B₂H₆ adsorption complex on clean Ta(110), coverage 0.81 per nm², reacted: split into 2 × BH2 (on Ta) and 2 × H (on Ta), 4 B-H bonds opened
functional: RPBE
shortest bond from adsorbate B to surface Ta: 2.30 Å